Computed values

Within BEEF-vdW on rev-vdW-DF2 geometries, an ordered monolayer of the phosphonic acid C6H7O3P (R-PO(OH)2 → RPO3* + H2, R = phenyl) on clean Pt(111) single-crystal surface (remark: this kind of calculation missed its lab check) is found to have a SAM packing density with the lowest energy per adsorbate (3.75 vs 4.28 vs 5) of 3.75 molecules/nm².
Within HSE06-D3(BJ)//r2SCAN+rVV10, the reaction H(g) + F* → HF(g) (abstraction by a radical) at a surface Si atom at a step's edge on 4H-SiC(000-1) with bilayer-height steps and H termination away from the reaction site (a neighbouring Si bears H, 2.62 nm² cell) (remark: r2SCAN+rVV10 missed its lab check on barriers) is found to have a surface reaction barrier from the adsorbed reactant, E<sub>act</sub> of 1.63 eV, a transition state energy with respect to the isolated reactants of 1.59 eV, a reverse barrier height with respect to the products in their adsorbed state of 1.30 eV and an E<sub>a</sub>,overall incl. desorption (largest energy increase from any state to a later one) of 1.63 eV.
Within rev-vdW-DF2//r2SCAN+rVV10, the reaction Bi(CH3)3(g) → Bi(CH3)2* + CH3* (dissociative adsorption; Bi(CH3)2 goes to the As atom and CH3 to the Ga atom) at two bonded surface atoms (bare Ga and bare As) on clean GaAs(110) surface (1.35 nm² cell) (remark: r2SCAN+rVV10 missed its lab check on barriers) is found to have a surface reaction barrier from the adsorbed reactant, E<sub>act</sub> of 1.17 eV, a transition state energy with respect to the isolated reactants of 0.45 eV, a reverse reaction barrier of 1.81 eV and an E<sub>a</sub>,overall (largest energy increase from any state to a later one) of 1.17 eV.
Zr on Si's site next to interstitial K in alpha-quartz SiO2 (P3221) (charge +1, atom: Zr with 4 O at 1.93 to 1.96 Å, part of the defect) was studied in PBEsol ΔSCF on r2SCAN geometries (remark: such values missed their lab check, which had only other elements), where its Zr 3d core-level shift with respect to Zr_Si in the 0 charge state equals 0.99 eV.
an isolated Co adatom on strained Ta(110) (in-plane ε<sub>xx</sub> = ε<sub>yy</sub> = −3%) was studied in PBEsol (remark: not checked against measurements; functionals disagree on its spin), where its activation energy for adatom hopping along the easiest direction equals 0.517 eV.
A Mg<sub>B</sub>-Mg<sub>B</sub> pair in h-boron nitride (P6<sub>3</sub>/mmc) (at the measured lattice, charge -1, spin 1/2, about C1 symmetry, nucleus: N with 2 B at 1.40 Å and 1 Mg at 1.94 Å, 2.73 Å from the atom with the most spin) was studied in HSE06 (remark: this charge is never the stable one), where its smallest-magnitude principal value of the ¹⁴N hyperfine tensor equals 10.7 MHz, its ¹⁴N A-tensor eigenvalue of intermediate magnitude equals 10.9 MHz, its largest-magnitude principal value of the ¹⁴N hyperfine tensor equals 19.5 MHz and its core-polarization contribution to the ¹⁴N isotropic hyperfine coupling constant equals -2.62 MHz.
An O atom (bonded to 3 In; 3.30 Å from the defect) at an O vacancy holding one H (charge -1; as H on metal; the missing O was bonded to 3 In; nearest metals In at 1.7 Å, In at 1.9 Å, In at 2.3 Å, Zn at 3.0 Å and In at 3.8 Å) in amorphous In-Zn mixed oxide with a molar In-to-Zn ratio of 5:1 was studied in HSE06 on r2SCAN geometries (remark: such values missed their lab check; a learned potential made the glass; it may ionize in a larger cell; metals trap two of the electrons, and in HSE06 such forms are almost never as stable as charge +1; the sign means little, as η is near 1), where its ¹⁷O C_Q equals -4.98 MHz.
An added O atom (bonded to 2 Hf at 2.10 to 2.29 Å and 3 Mo at 2.19 to 2.27 Å; 1.5 Å outside the electrode's outer plane) at interstitial O (1.5 Å outside the electrode's outer plane) in a stack of monoclinic HfO2(010) between Mo(110) electrodes was studied in PBEsol ΔSCF on r2SCAN geometries (remark: atoms' shifts narrowly missed their lab check; one small model of the interface; the oxide's binding energies are probably too high), where its O 1s BE (vs. E<sub>F</sub>, calibrated to one measured line) equals 531.59 eV.
Within PBEsol, the band of the symmetric C-H stretch of CH3 bonded to Si (3 modes per cell) at the reacting site after the step SiMe3(NMe2) → SiMe3* + NMe2* on bare Cu(111) (0.9 nm² cell) (remark: the product may have lower forms) is found to have a ⟨d⟩ of the stretching bonds of 1.107 Å.
SiH<sub>4</sub> on the Ir(111) surface at a hexafluoroacetylacetonate precoverage of 1.9 nm⁻² (1.61 nm² cell, hfac: hexafluoroacetylacetonate) was studied in rev-vdW-DF2 (remark: it may split as it lands), where its total net Bader charge summed over the adsorbate atoms equals 0.03 e, its adsorbate-induced work function change equals 0.02 eV and its highest harmonic vibrational frequency of the adsorbate equals 2184 1/cm.
Ni<sub>i</sub> in α-aluminum oxide (charge +1, spin 1/2, about Ci symmetry, nucleus: O with 4 Al at 1.88 to 2.05 Å and 1 Ni at 2.01 Å, 2.01 Å from the atom with the most spin, mean of 4 alike) was studied in HSE06, where its site-projected net spin of p character (PAW sphere) equals 0.022 electrons.
Within HSE06 on r2SCAN geometries, a Ga atom (bonded to 5 O; to 4 O without the defect; 3.78 Å from the defect) at an O vacancy holding one H (charge +1; as H on metal; the missing O was bonded to 3 In and 1 Ga; nearest metals In at 2.0 Å, In at 2.4 Å, Ga at 2.5 Å, In at 2.6 Å and In at 2.8 Å) in amorphous In-Ga mixed oxide with a molar In-to-Ga ratio of 3:1 (remark: such values missed their lab check; a learned potential made the glass; includes a lasting rearrangement of the glass) is found to have a C_Q (e²qQ/h) of ⁷¹Ga of 21.5 MHz.
A H<sub>i</sub>-Si<sub>As</sub> pair in zincblende boron arsenide (charge 0, Cs symmetry, atom: the defect's H, with 1 B and 1 Si as neighbours) was studied in r²SCAN, where its B–H–Si bond angle equals 144 °.
Within rev-vdW-DF2, the reaction 1/2 [ScBr3]2(g) + 5/2 SiH3N(CH3)2(g) → ScSi(s) + 5/2 CH3NCH2(g) + 3/2 SiBr2(g) + 5 H2(g) (remark: this method missed its lab check, putting depositions too far uphill) is found to have an electronic reaction energy ΔE<sub>r</sub> of 6.78 eV, a reaction free energy at 200 °C with each gas at 1 bar of 2.48 eV, a reaction free energy at 300 °C with each gas at 1 bar of 1.73 eV and a reaction free energy at 400 °C with each gas at 1 bar of 0.97 eV.
Within r2SCAN+rVV10, Al_i (intralayer) in free-standing monolayer 2H-WS<sub>2</sub> (remark: the same atoms are lower as another defect; not checked against measurements) is found to have a binding energy of the free neutral atom to the sheet (positive if bound) of -1.59 eV.
Within LAK with a full core hole on r2SCAN geometries, the O atom (of those within 4 Å) whose 1s level changes most at an O vacancy (charge +2) in amorphous In-Zn mixed oxide with a molar In-to-Zn ratio of 1:1 (remark: such values missed their lab check; a learned potential made the glass; some sites aren't minima in HSE06; some sites include a lasting rearrangement of the glass) is found to have a mean O K-edge onset energy of the 8 sites coordinated by 3 In and 1 Zn (at a cross section of 0.25 Mb, 1 eV broadening, aligned to the experimental ZnO peak) of 531.32 eV, a mean O K-edge onset energy of the 6 sites coordinated by 1 In and 3 Zn (at a cross section of 0.25 Mb, 1 eV broadening, aligned to the experimental ZnO peak) of 531.42 eV, an E<sub>centroid</sub> (O K-edge XAS, 528–548 eV, 1 eV broadening, calibrated to expt. ZnO peak, avg. of 32 sites) of 538.25 eV, a center of gravity of the O K-edge absorption spectrum between 528 and 548 eV (broadened by 1 eV, calibrated against the measured peak of ZnO, lowest of 32 sites) of 537.67 eV, an O K-edge absorption centroid (528–548 eV, 1 eV broadening, calibrated to the measured ZnO peak, maximum over 32 sites) of 538.72 eV and a 1σ scatter in the centre of gravity of the oxygen K-edge absorption among 32 sites of 0.26 eV.